{"formula": "Cu3AsS4", "sg": "I-42m", "case": "Bi substituting for S, 1 in 16", "xc": "r²SCAN", "average DOS within approximately ±0.4 eV of the Fermi level [states/eV per atom]": 0.278}
{"formula": "ZnMnAsO", "sg": "P4/nmm", "xc": "r²SCAN", "remark": "doubtful", "average DOS within approximately ±0.4 eV of the Fermi level [states/eV per atom]": 0.326}
{"formula": "Nb2Mo2O9N", "sg": "P1", "case": "close pair", "xc": "r²SCAN", "average DOS within approximately ±0.4 eV of the Fermi level [states/eV per atom]": 0.200, "pair interaction energy E_int (negative values indicate attraction) [eV]": -0.871}
{"formula": "Ta2GaC", "sg": "R3m", "case": "Zn substituting for Ga, 14.3% Zn", "xc": "PBEsol", "average DOS within approximately ±0.4 eV of the Fermi level [states/eV per atom]": 0.318}